Simulation summary

When Cl5 Mn1 Sc1 (space group No. 15) is calculated with PBEsol+DMFT, the computed energy gap is 3.61 eV. When Li3 Ti5 (space group No. 123) is calculated with DFT (r2SCAN), the computed energy gap is 0.00 eV. We ran PBEsol+DMFT on Co2 Ir1 Ni8 (space group No. 12) (uniaxial strain ε = -2% along [010]) and found that its computed energy gap is 0.00 eV. We ran DFT (PBEsol) on Cr3 Ni1 P4 (space group No. 2) (remark: not the ground state) and found that its computed energy gap is 0.00 eV. We ran HISS on Zr2InN (space group P63/mmc) (-0.5% uniaxial strain along [0001]) and found that its computed energy gap is 0.00 eV. We ran HISS on Pb4SnSTe4 (space group I4mm) and found that its computed energy gap is 0.61 eV. When Bi2 S3 Te3 Y2 (space group No. 6) is calculated with r2SCAN+rVV10, the computed energy gap is 0.86 eV. When Al5 N3 P2 (space group No. 139) is calculated with hybrid DFT (HSE06), the computed energy gap is 0.00 eV.